First-principles data

H_i defect in amorphous In-Ga-Zn oxide, cation ratio In:Ga:Zn = 1:2:1, mean over sites / r2SCAN meta-GGA (remark: a learned potential made the glass; probably too shallow; leaves out levels buried in the valence band, so may be too shallow) / filled Kohn-Sham level of H relative to the conduction band minimum (charge -1): -1.35 eV
hydrogen interstitial (H_i) in amorphous In-Ga oxide with In:Ga = 1:2, mean over sites / HISS (remark: a learned potential made the glass; leaves out levels buried in the valence band, so may be too shallow) / filled Kohn-Sham level of H relative to the conduction band minimum (charge -1): -3.28 eV
H_i defect in amorphous In-Ga-Zn oxide, cation ratio In:Ga:Zn = 2:1:1, mean over sites / HSE06 (relaxed in HSE06) (remark: a learned potential made the glass; probably too shallow; leaves out levels buried in the valence band, so may be too shallow) / filled Kohn-Sham level of H relative to the conduction band minimum (charge -1): -1.91 eV
interstitial H in amorphous In-Zn oxide (In:Zn = 1:2), mean over 3 sites with 2 In + 1 Zn around the site / HSE06 hybrid DFT (remark: a learned potential made the glass; probably too shallow; leaves out levels buried in the valence band; some of its traps are shallow in r2SCAN, and may ionise in a larger cell) / filled Kohn-Sham level of H relative to the conduction band minimum (charge -1): -1.67 eV
H_i defect in amorphous In-Ga-Zn oxide, cation ratio In:Ga:Zn = 3:1:2, mean over 10 sites with 1 In + 1 Zn around the site / HSE06 hybrid DFT (remark: a learned potential made the glass; probably too shallow; leaves out levels buried in the valence band) / filled Kohn-Sham level of H relative to the conduction band minimum (charge -1): -1.77 eV
H_i defect in amorphous In-Ga-Zn oxide, cation ratio In:Ga:Zn = 3:1:1, mean over 11 sites with 2 In around the site / HSE06 hybrid DFT (remark: a learned potential made the glass; probably too shallow; leaves out levels buried in the valence band) / filled Kohn-Sham level of H relative to the conduction band minimum (charge -1): -1.84 eV
interstitial H in amorphous In-Zn oxide (In:Zn = 1:3), mean over 3 sites with 3 Zn around the site / HSE06 hybrid DFT (remark: a learned potential made the glass; probably too shallow; leaves out levels buried in the valence band; some of its traps are shallow in r2SCAN, and may ionise in a larger cell) / filled Kohn-Sham level of H relative to the conduction band minimum (charge -1): -1.39 eV
hydrogen interstitial in melt-quenched amorphous InGaZnO$_4$ (270 K/ps), mean over sites / HSE06 hybrid DFT (remark: a learned potential made the glass; probably too shallow; leaves out levels buried in the valence band, so may be too shallow) / filled Kohn-Sham level of H relative to the conduction band minimum (charge -1): -2.01 eV
hydrogen interstitial (H_i) in amorphous In-Zn oxide with In:Zn = 1:1, mean over sites / r2SCAN meta-GGA (remark: a learned potential made the glass; probably too shallow; leaves out levels buried in the valence band, so may be too shallow; some of its traps are shallow in r2SCAN, and may ionise in a larger cell) / filled Kohn-Sham level of H relative to the conduction band minimum (charge -1): -0.64 eV
hydrogen interstitial (H_i) in amorphous In-Ga oxide with In:Ga = 1:5, mean over sites / r2SCAN meta-GGA (remark: a learned potential made the glass; probably too shallow; leaves out levels buried in the valence band, so may be too shallow) / filled Kohn-Sham level of H relative to the conduction band minimum (charge -1): -1.74 eV